Computed values

Within DFT (r2SCAN), an O atom (bonded to 1 Ga and 3 Zn; 3.14 Å from the defect) at an O vacancy holding one H (charge +1; as H on metal; the missing O was bonded to 1 Ga and 3 Zn; nearest metals Ga at 1.9 Å, Zn at 2.0 Å, Zn at 2.5 Å, Zn at 2.6 Å and Zn at 3.5 Å) in a-Ga-Zn-O (cation ratio Ga:Zn = 1:2) (remark: not checked against measurements; a learned potential made the glass; without the cell's charged background, about 0.2 eV higher per unit of positive charge; with the core hole its sign may differ) is found to have an initial-state O 1s core-level binding energy shift relative to the O average in the defect-free film of 0.00 eV and a change in the atom's initial-state O 1s binding energy on introducing the defect of -0.09 eV. Within DFT (r2SCAN), an O atom (bonded to 1 In and 2 Ga; 2.86 Å from the defect) at an O vacancy (charge +2; the missing O was bonded to 2 In, 1 Ga and 1 Zn; nearest metals In at 2.5 Å, Zn at 2.5 Å, In at 2.6 Å, Ga at 3.1 Å and Ga at 3.1 Å) in amorphous 3:2:1 indium-gallium-zinc oxide (remark: not checked against measurements; a learned potential made the glass; without the cell's charged background, about 0.2 eV higher per unit of positive charge; with the core hole its sign may differ) is found to have an initial-state O 1s core-level binding energy shift relative to the O average in the defect-free film of 0.23 eV and a change in the atom's initial-state O 1s binding energy on introducing the defect of -0.09 eV. Within DFT (r2SCAN), an O atom (neighbours Ga at 1.93 Å (which has 4 O), Zn at 1.94 Å (4 O), Ga at 2.00 Å (3 O), Zn at 2.07 Å (4 O); 1.7 Å from the defect) at an O vacancy (charge 0; the missing O was bonded to 2 Ga and 1 Zn; nearest metals Ga at 1.4 Å, Zn at 1.8 Å, Ga at 2.0 Å, Zn at 3.1 Å and Zn at 3.2 Å) in a-Ga-Zn-O (cation ratio Ga:Zn = 1:1) (remark: not checked against measurements; a learned potential made the glass; with the core hole its sign may differ) is found to have an initial-state O 1s core-level binding energy shift relative to the O average in the defect-free film of 0.39 eV and a change in the atom's initial-state O 1s binding energy on introducing the defect of 0.70 eV. An O atom (bonded to 3 In and 1 Ga; 3.72 Å from the defect) at interstitial H (charge +1; as a hydroxyl; nearest metals In at 2.5 Å, In at 2.5 Å, In at 2.8 Å, In at 3.0 Å and In at 3.1 Å) in a-In-Ga-O (cation ratio In:Ga = 2:1) was studied in DFT (r2SCAN) (remark: not checked against measurements; a learned potential made the glass; without the cell's charged background, about 0.2 eV higher per unit of positive charge; with the core hole its sign may differ), where its initial-state O 1s core-level binding energy shift relative to the O average in the defect-free film equals 0.06 eV and its change in the atom's initial-state O 1s binding energy on introducing the defect equals 0.11 eV. Within DFT (r2SCAN), an O atom (bonded to 4 In; to 3 In without the defect; 3.33 Å from the defect) at an O vacancy (charge 0; the missing O was bonded to 2 In and 1 Zn; nearest metals Zn at 1.7 Å, In at 2.1 Å, In at 2.5 Å, Zn at 2.7 Å and In at 3.0 Å) in a-In-Zn-O (cation ratio In:Zn = 5:1) (remark: not checked against measurements; a learned potential made the glass; it may ionize in a larger cell; with the core hole its sign may differ) is found to have an initial-state O 1s core-level binding energy shift relative to the O average in the defect-free film of -0.13 eV and a change in the atom's initial-state O 1s binding energy on introducing the defect of 0.38 eV. Within DFT (r2SCAN), an O atom (neighbours Ga at 1.81 Å (which has 4 O), Ga at 1.85 Å (4 O), In at 2.15 Å (6 O); 3.62 Å from the defect) at an O vacancy with one H 2.7 Å away (charge -1; as H on metal; the missing O was bonded to 1 In and 2 Ga; the metals nearest to the vacant site are Ga at 0.8 Å, In at 2.3 Å, Ga at 2.8 Å, Ga at 3.2 Å and Ga at 3.5 Å) in a-In-Ga-O (cation ratio In:Ga = 1:2) (remark: not checked against measurements; a learned potential made the glass; metals trap two of the electrons, and in HSE06 such forms are almost never as stable as charge +1; without the cell's charged background, about 0.2 eV higher per unit of positive charge; with the core hole its sign may differ) is found to have an initial-state O 1s core-level binding energy shift relative to the O average in the defect-free film of -0.48 eV and a change in the atom's initial-state O 1s binding energy on introducing the defect of -1.06 eV. Within DFT (r2SCAN), an O atom (bonded to 3 In and 1 Zn; 3.37 Å from the defect) at an O vacancy (charge +2; the missing O was bonded to 3 In and 1 Zn; nearest metals In at 2.2 Å, In at 2.4 Å, Zn at 2.7 Å, In at 2.7 Å and Zn at 2.9 Å) in amorphous 3:1:1 indium-gallium-zinc oxide (remark: not checked against measurements; a learned potential made the glass; without the cell's charged background, about 0.2 eV higher per unit of positive charge; with the core hole its sign may differ) is found to have an initial-state O 1s core-level binding energy shift relative to the O average in the defect-free film of 0.26 eV and a change in the atom's initial-state O 1s binding energy on introducing the defect of 0.10 eV. An O atom (bonded to 1 In, 1 Ga and 1 Zn; 2.74 Å from the defect) at interstitial H (charge -1; as H on metal; nearest metals Zn at 1.7 Å, Zn at 1.7 Å, Ga at 2.6 Å, Ga at 3.1 Å and In at 3.3 Å) in amorphous 1:4:1 indium-gallium-zinc oxide was studied in DFT (r2SCAN) (remark: not checked against measurements; a learned potential made the glass; usually not the lowest form at this charge; without the cell's charged background, about 0.2 eV higher per unit of positive charge; with the core hole its sign may differ), where its initial-state O 1s core-level binding energy shift relative to the O average in the defect-free film equals -0.67 eV and its change in the atom's initial-state O 1s binding energy on introducing the defect equals -0.22 eV. An O atom (bonded to 2 In and 1 Zn; 2.82 Å from the defect) at interstitial H (charge -1; as H on metal; nearest metals Zn at 1.7 Å, In at 2.0 Å, Zn at 2.5 Å, In at 3.1 Å and In at 3.3 Å) in a-In-Zn-O (cation ratio In:Zn = 2:1) was studied in DFT (r2SCAN) (remark: not checked against measurements; a learned potential made the glass; usually not the lowest form at this charge; includes a lasting rearrangement of the glass; without the cell's charged background, about 0.2 eV higher per unit of positive charge; with the core hole its sign may differ), where its initial-state O 1s core-level binding energy shift relative to the O average in the defect-free film equals -0.65 eV and its change in the atom's initial-state O 1s binding energy on introducing the defect equals 0.04 eV. An O atom (bonded to 3 Ga; 2.79 Å from the defect) at an O vacancy (charge 0; the missing O was bonded to 3 Ga and 1 Zn; nearest metals Ga at 1.4 Å, Ga at 1.8 Å, Zn at 2.6 Å, Ga at 2.8 Å and Ga at 3.5 Å) in a-Ga-Zn-O (cation ratio Ga:Zn = 5:1) was studied in DFT (r2SCAN) (remark: not checked against measurements; a learned potential made the glass; includes a lasting rearrangement of the glass; with the core hole its sign may differ), where its initial-state O 1s core-level binding energy shift relative to the O average in the defect-free film equals 0.26 eV and its change in the atom's initial-state O 1s binding energy on introducing the defect equals 0.15 eV. An O atom (bonded to 3 In; 3.10 Å from the defect) at an O vacancy holding one H (charge -1; as H on metal; the missing O was bonded to 2 In and 1 Ga; nearest metals In at 2.0 Å, In at 2.1 Å, Ga at 2.1 Å, Zn at 2.7 Å and Zn at 3.2 Å) in amorphous 2:1:1 indium-gallium-zinc oxide was studied in DFT (r2SCAN) (remark: not checked against measurements; a learned potential made the glass; it may ionize in a larger cell; metals trap two of the electrons, and in HSE06 such forms are almost never as stable as charge +1; without the cell's charged background, about 0.2 eV higher per unit of positive charge; with the core hole its sign may differ), where its initial-state O 1s core-level binding energy shift relative to the O average in the defect-free film equals 0.23 eV and its change in the atom's initial-state O 1s binding energy on introducing the defect equals -0.14 eV. An O atom (bonded to 3 Ga; 2.83 Å from the defect) at an O vacancy holding two H (charge +2; as one H on metal and a hydroxyl; the missing O was bonded to 3 Ga; nearest metals Ga at 1.7 Å, Ga at 2.1 Å, Ga at 2.9 Å, Ga at 3.3 Å and Ga at 3.4 Å) in amorphous Ga2O3 was studied in DFT (r2SCAN) (remark: not checked against measurements; a learned potential made the glass; without the cell's charged background, about 0.2 eV higher per unit of positive charge; with the core hole its sign may differ), where its initial-state O 1s core-level binding energy shift relative to the O average in the defect-free film equals 0.49 eV and its change in the atom's initial-state O 1s binding energy on introducing the defect equals 0.01 eV. Within DFT (r2SCAN), an O atom (bonded to 4 In; 3.97 Å from the defect) at an O vacancy (charge +2; the missing O was bonded to 3 In; nearest metals In at 2.2 Å, In at 2.4 Å, In at 2.6 Å, In at 3.0 Å and In at 3.4 Å) in amorphous In$_2$O$_3$ (remark: not checked against measurements; a learned potential made the glass; without the cell's charged background, about 0.2 eV higher per unit of positive charge; with the core hole its sign may differ) is found to have an initial-state O 1s core-level binding energy shift relative to the O average in the defect-free film of 0.01 eV and a change in the atom's initial-state O 1s binding energy on introducing the defect of 0.00 eV. An O atom (bonded to 2 In and 1 Ga; 3.33 Å from the defect) at an O vacancy (charge 0; the missing O was bonded to 2 In and 1 Ga; nearest metals In at 1.7 Å, Ga at 1.8 Å, In at 2.6 Å, Zn at 3.7 Å and Ga at 3.8 Å) in amorphous 10:1:1 indium-gallium-zinc oxide was studied in DFT (r2SCAN) (remark: not checked against measurements; a learned potential made the glass; with the core hole its sign may differ), where its initial-state O 1s core-level binding energy shift relative to the O average in the defect-free film equals 0.19 eV and its change in the atom's initial-state O 1s binding energy on introducing the defect equals 0.11 eV. Within DFT (r2SCAN), an O atom (bonded to 3 Ga and 1 Zn; 2.76 Å from the defect) at an O vacancy holding one H (charge +1; as H on metal; the missing O was bonded to 2 Ga and 2 Zn; nearest metals Ga at 1.7 Å, Ga at 2.2 Å, Zn at 2.5 Å, Zn at 2.5 Å and Zn at 2.9 Å) in amorphous Ga-Zn oxide (Ga:Zn = 2:1) (remark: not checked against measurements; a learned potential made the glass; without the cell's charged background, about 0.2 eV higher per unit of positive charge; with the core hole its sign may differ) is found to have an initial-state O 1s core-level binding energy shift relative to the O average in the defect-free film of 0.25 eV and a change in the atom's initial-state O 1s binding energy on introducing the defect of 0.03 eV. An O atom (bonded to 1 In and 2 Ga; 3.33 Å from the defect) at an O vacancy with one H 4.6 Å away (charge +1; as H on metal; the missing O was bonded to 1 In and 3 Zn; the metals nearest to the vacant site are Zn at 1.9 Å, Zn at 2.3 Å, In at 2.6 Å, Zn at 2.9 Å and Ga at 3.2 Å) in amorphous InGaZnO4 (cooled at 270 K/ps) was studied in DFT (r2SCAN) (remark: not checked against measurements; a learned potential made the glass; includes a lasting rearrangement of the glass; without the cell's charged background, about 0.2 eV higher per unit of positive charge; with the core hole its sign may differ), where its initial-state O 1s core-level binding energy shift relative to the O average in the defect-free film equals -0.55 eV and its change in the atom's initial-state O 1s binding energy on introducing the defect equals -0.34 eV. An O atom (of a hydroxyl; neighbours Zn at 2.07 Å (which has 5 O), In at 2.25 Å (6 O), In at 2.31 Å (6 O); H at 0.969 Å; 0.97 Å from the defect) at interstitial H (charge -1; as a hydroxyl; nearest metals Zn at 2.4 Å, In at 2.5 Å, Zn at 2.7 Å, In at 2.8 Å and In at 3.0 Å) in amorphous 4:1:1 indium-gallium-zinc oxide was studied in DFT (r2SCAN) (remark: not checked against measurements; a learned potential made the glass; it may ionize in a larger cell; metals trap two of the electrons, and in HSE06 such forms are almost never as stable as charge +1; without the cell's charged background, about 0.2 eV higher per unit of positive charge; with the core hole its sign may differ), where its initial-state O 1s core-level binding energy shift relative to the O average in the defect-free film equals 0.69 eV and its change in the atom's initial-state O 1s binding energy on introducing the defect equals 1.19 eV. Within DFT (r2SCAN), an O atom (bonded to 2 In and 2 Zn; to 1 In and 2 Zn without the defect; 3.99 Å from the defect) at an O vacancy (charge +2; the missing O was bonded to 1 In and 3 Zn; nearest metals Zn at 2.1 Å, Zn at 2.1 Å, In at 2.5 Å, Zn at 2.8 Å and In at 3.3 Å) in a-In-Zn-O (cation ratio In:Zn = 1:3) (remark: not checked against measurements; a learned potential made the glass; without the cell's charged background, about 0.2 eV higher per unit of positive charge; with the core hole its sign may differ) is found to have an initial-state O 1s core-level binding energy shift relative to the O average in the defect-free film of -0.35 eV and a change in the atom's initial-state O 1s binding energy on introducing the defect of 0.39 eV.